First-principles data

Al6CuCo5 (space group Cmmm) | DFT (r2SCAN) (remark: doubtful) | ΔH_f -0.49 eV atom⁻¹
Ca2LaPt2PdPb3 (space group Amm2) | vdW-DF-cx (remark: doubtful: it includes the strain energy of another functional's geometry) | ΔH_f -0.74 eV atom⁻¹
CdAg2SiS3Te (space group Cm) | PET-MAD-S 1.6 (machine-learned potential) | ΔH_f -0.48 eV atom⁻¹
HgAg2SbTe4 (space group I-42m) | hybrid DFT (HSE06) (remark: doubtful: it includes the strain energy of another functional's geometry) | ΔH_f -0.11 eV atom⁻¹